When a neutral N vacancy (4-fold site) in BaTiN2 (P4/nmm) (32-atom cell) is calculated with hybrid DFT (HSE06) (remark: doubtful), the net μ_spin per cell is 0.500 Bohr magnetons and the highest spin moment of any atom is 0.050 Bohr magnetons. When the Pt(Sc) defect in wolframite-type scandium tantalate (1 in 4) is calculated with DFT (LDA) (remark: doubtful: the moment doesn't fit the electron count, so bands are partly filled on this k-mesh), the net μ_spin per cell is 0.685 Bohr magnetons and the highest spin moment of any atom is 0.367 Bohr magnetons. When TiVW (P4/nmm) is calculated with DFT-PBEsol, the bulk modulus is 181 GPa. When the tetragonal AgAl2Ti(110) surface (P4mm) (6.3 Å film) is calculated with DFT (r2SCAN), the surface formation energy is 1.33 J/m2. We ran DFT (r2SCAN) on the P(O) defect (next to 2 Ir) in pyrochlore yttrium iridate (1 in 28) and found that its substitution energy is 4.67 eV. When Ta substituting for Sc (next to 8 Co) in Sc4RuCo3 (P4/mmm) (1 in 16) is calculated with DFT (r2SCAN) (remark: doubtful), the substitution energy is -1.59 eV. We ran DFT (LDA) on the Ge(Si)⁰ defect (next to 3 Ge and 1 Sn) in triclinic ordered Si0.5Ge0.25Sn0.25 (P1) (32-atom cell, from the pure elements) (remark: doubtful: it includes the strain energy of another functional's geometry) and found that its energy of formation is -0.16 eV. We ran hybrid DFT (HSE06) on monoclinic AsGa3In3P5 (Pm) and found that its enthalpy of formation is -0.33 eV atom⁻¹.